Simulation summary

| Crystal | Space group | Case | Functional | Remark | Result | measured |
|---|---|---|---|---|---|---|
| tetragonal AGS | - | - | r2SCAN | - | calculated minimum vertical gap between the valence and conduction bands 1.55 eV | band gap 2.62 eV (298 K) |
| Pt-Cu-Ga compound Pt6CuGa | No. 225 | (110) surface plane | r2SCAN | - | γ_surf 1.8 J/m2 | - |
| TeSe5 | C2 | - | the study of doping limits (r²SCAN+rVV10, against HSE06's band edges) | - | VBM-referenced Fermi energy at the hole-doping limit -0.31 eV | - |
| Sr-Pd-Ga compound Sr2PdGa | No. 38 | - | r²SCAN+rVV10 | - | mean atomic volume 29 Å3/atom | - |
| zirconium tin oxide Zr3SnO8 | No. 1 | - | r2SCAN | without LO-TO splitting | ω_max(Γ) 752 1/cm | - |
| Cs3LaF6 | P21/c | - | r2SCAN | - | mean atomic volume 25 Å3/atom | - |
| TlAl7Te16O44 | No. 1 | - | r2SCAN | - | bulk modulus K 59 GPa | - |
| Ca7AgV8O16 | C2 | (100) surface | r2SCAN | - | γ_surf 1.0 J/m2 | - |
| lithium indium oxide | No. 166 | - | r²SCAN+rVV10 | - | mean atomic volume 11 Å3/atom | - |
| CaSc5Pd6 | Cmmm | (132) surface | r2SCAN | - | work function φ 3.4 eV | - |
| samarium gallium selenide Sm2Ga2Se | No. 166 | - | r2SCAN | - | volumetric mass density 7.34 g cm⁻³; energy relative to competing phases -55 meV/atom; electronic density of states at the Fermi level N(E_F) 0.23 per eV per atom | - |
| ordered Sn0.25Ge0.5Si0.25 | No. 122 | (001) surface plane | r²SCAN+rVV10 | may be polar | γ_surf 1.1 J/m2 | - |
| Cr-Pt compound CrPt2 | No. 123 | - | r2SCAN | - | largest site-resolved magnetic moment 3.20 μ_B; saturation magnetization 0.00 T; absolute spin polarisation at the Fermi level 0.00 %; energy gain of the FM state over the most stable alternative spin configuration -278 meV per magnetic atom | - |
| ordered CdTe0.25Se0.5S0.25 | No. 121 | - | NEVPT2 | - | Co²⁺ ⁴T_1(F) absorption band energy 0.643 eV; Co²⁺ ⁴T_1(P) band position 2.24 eV | - |
| Hf-Ir-Cu compound HfIrCu | No. 63 | (130) surface plane | r2SCAN | - | γ_surf 1.8 J/m2 | - |
| ScTiO3 | R-3 | - | r²SCAN+U | - | volumetric mass density 4.17 g cm⁻³; energy relative to competing phases 33 meV/atom | - |
| TcFe4 | Fmmm | (001) surface | r2SCAN | - | work function φ 4.7 eV | - |
| Pb5S2Br6 | C2/m | - | r²SCAN+rVV10 | - | bulk modulus K 23 GPa | - |
| yttrium tantalum oxide YTa3O9 | No. 11 | (10-2) surface plane | r2SCAN | - | γ_surf 0.9 J/m2 | - |
| Lu-Pt compound Lu2Pt | No. 62 | (011) surface plane | r2SCAN | - | γ_surf 1.3 J/m2 | - |
| lead titanium oxide PbTi2O6 | No. 12 | - | r²SCAN+U | - | bulk modulus K 159 GPa | - |
| Zr3InN | Pm-3m | - | r2SCAN | - | volumetric mass density 7.29 g cm⁻³; energy relative to competing phases 98 meV/atom; E_coh 5.81 eV atom⁻¹; electronic density of states at the Fermi level N(E_F) 0.81 per eV per atom | - |
| zinc-blende indium(III) phosphide | - | substitutional Ag impurity at the In site (Ag_In) | r²SCAN+rVV10, against HSE06's band edges | - | defect-related photoluminescence (PL) peak energy 0.43 eV; classical capture barrier 0.35 eV | - |
| barium zirconium tantalum oxide Ba7ZrTa16O48 | No. 1 | - | PBEsol | - | E_form -3.0 eV atom⁻¹ | - |